First-principles data

DFT-r2SCAN gives Σ3 [11̄0] asymmetric tilt grain boundary with (552)/(112) boundary planes in fcc Al (remark: not checked against measurements) a work of separation from the relaxed surface energies of the pristine crystal of 1.92 J/m² and a W_sep (perfect crystal, cleaved on the boundary planes) of 2.16 J/m².
DFT-r2SCAN gives the Σ3 [11̄0] (554̄)/(1̄1̄8) asymmetrical tilt grain boundary in bcc tantalum (remark: not checked against measurements) a work of separation from the relaxed surface energies of the pristine crystal of 5.09 J/m² and a W_sep (perfect crystal, cleaved on the boundary planes) of 5.79 J/m².
DFT-r2SCAN gives the Σ89 (994)[1-10] symmetric tilt grain boundary in bcc W (remark: not checked against measurements) a work of separation from the relaxed surface energies of the pristine crystal of 4.76 J/m² and a W_sep (perfect crystal, cleaved on the boundary planes) of 7.76 J/m².